Simulation summary

Pd2NiTe6 in P-31m / GGA-PBEsol / density of states within about 0.4 eV of the Fermi energy: 0.493 states/eV per atom
Ti2V6C4AsP3 in Cm, no. 8 / r²SCAN (remark: doubtful: the average over energy may be far from the value at the Fermi level itself, and can even change the other way) / density of states within about 0.4 eV of the Fermi energy: 0.389 states/eV per atom
Rh2Ni2AsP in P4mm, Ir substituting for Rh (next to 1 P), 1 in 8 / GGA-PBEsol / density of states within about 0.4 eV of the Fermi energy: 0.237 states/eV per atom
η2-AlCu in C2/m, Hg substituting for Al (next to 3 Al and 8 Cu), 5% Hg / BLYP / density of states within about 0.4 eV of the Fermi energy: 0.223 states/eV per atom
Ga3BN2P2 in P3m1, no. 156, v_Ga^{0} center (site 2 of 3), simulation box of 32 atoms / HSE12s / density of states within about 0.4 eV of the Fermi energy: 0.111 states/eV per atom
Cu21SiGe2 in Immm, no. 71 / GGA-PBEsol / density of states within about 0.4 eV of the Fermi energy: 0.293 states/eV per atom / Hill-averaged shear modulus GH: 53.64 GPa / modulus of elasticity (Hill average): 145.0 GPa / largest normal-mode wavenumber at the simulation cell's Brillouin-zone center: 281.2 cm^-1 / mixing energy relative to Cu7Si and Cu7Ge in the Fm-3m structure: -0.537 meV per atom / ν (Hill average): 0.352
Rb2WClI3Br2 in Cm / LAK / density of states within about 0.4 eV of the Fermi energy: 0.745 states/eV per atom
Sr2Pd4ZnP3 in C222, no. 21 / r2SCAN+SOC / density of states within about 0.4 eV of the Fermi energy: 0.451 states/eV per atom
CrMoB in P4/nbm / r²SCAN / density of states within about 0.4 eV of the Fermi energy: 0.708 states/eV per atom
silver trifluoride in Im-3, no. 204 / GGA-PBEsol / density of states within about 0.4 eV of the Fermi energy: 0.284 states/eV per atom
Ba3LaAu4 in P4/mmm / r²SCAN / density of states within about 0.4 eV of the Fermi energy: 0.733 states/eV per atom
BaSr2Zn in C2/m, no. 12, v_Zn^{0} center, simulation box of 32 atoms / r²SCAN / density of states within about 0.4 eV of the Fermi energy: 1.017 states/eV per atom